{"compound": "orthorhombic Ca₃AsN", "space_group": "Imma, orthorhombic", "method": "r2SCAN+rVV10", "lowest optical phonon frequency [cm⁻¹]": 21, "top of the phonon spectrum at Γ with the LO–TO correction applied [cm⁻¹]": 485, "combined spectral width of the hyperbolic regions [cm⁻¹]": 86}
{"compound": "SrSn2P2", "space_group": "P-3m1", "method": "hybrid DFT (HSE06)", "net spin moment [μ_B/atom]": 0.0}